Calculated properties

| compound | theory | remark | result |
|---|---|---|---|
| isolated Si adatom on the bare NiAl(110) surface | transition-state theory on r²SCAN+rVV10 | this method missed its lab check on barriers | hopping rate per path in the second easiest direction at 25 °C 16 s⁻¹; hopping rate per path in the second easiest direction at 100 °C 3100 s⁻¹; hopping rate per path in the second easiest direction at 250 °C 1.3e+06 s⁻¹; hopping rate per path in the second easiest direction at 400 °C 3.8e+07 s⁻¹ |
| single Al adatom on bare rutile TiO2(110) | transition-state theory on rev-vdW-DF2 with r²SCAN+rVV10's prefactor | the same calculation in r2SCAN+rVV10 missed its lab check on barriers; the adatom is metastable, as it's lower once it enters or rearranges the surface; depends on the slab's thickness | hopping rate per path in the second easiest direction at 25 °C 2.5e-17 s⁻¹; hopping rate per path in the second easiest direction at 100 °C 2.9e-11 s⁻¹; hopping rate per path in the second easiest direction at 250 °C 0.00025 s⁻¹; hopping rate per path in the second easiest direction at 400 °C 1.7 s⁻¹ |
| a single Na adatom on bare α-quartz SiO2(0001), closed by siloxane bridges | transition-state theory on PBEsol | the same calculation in r2SCAN+rVV10 missed its lab check on barriers; the search for paths was incomplete; a saddle lies slightly off the traced path; the prefactor is assumed, and may be tenfold off; only a scale, as the barrier is under 3 kT | hopping rate per path in the second easiest direction at 400 °C 9.9e+11 s⁻¹ |
| S_1 on Rh(110) | transition-state theory on RPBE with PBEsol's prefactor | the same calculation in r2SCAN+rVV10 missed its lab check on barriers | hopping rate per path in the second easiest direction at 25 °C 4600 s⁻¹; hopping rate per path in the second easiest direction at 100 °C 240000 s⁻¹; hopping rate per path in the second easiest direction at 250 °C 2.1e+07 s⁻¹; hopping rate per path in the second easiest direction at 400 °C 2.6e+08 s⁻¹ |